a mean-field microkinetic model on r²SCAN+rVV10//rev-vdW-DF2 (worse than guessing on published processes) predicts that atomic layer deposition (thermal) of nickel on Ni(111) from the diazabutadiene complex Ni(iPr-dad)2 and then CH₃OH (doses: 10 Pa for 2 s then 100 Pa for 10 s, with 5 s purges, iPr-dad: 1,4-diisopropyl-1,4-diazabutadiene) (remark: this model missed its lab check; the model has no sink for the precursor's carbon, so any that stays limits growth; no growth of Ni, with solid C favoured; that may be false, as this functional puts deposition too far uphill) has a net areal density of Ni atoms added per cycle at 100 °C of 0.00 atoms/nm², a net areal density of Ni atoms added per cycle at 200 °C of 0.00 atoms/nm², a net areal density of Ni atoms added per cycle at 300 °C of 0.00 atoms/nm² and a net areal density of Ni atoms added per cycle at 400 °C of 0.00 atoms/nm².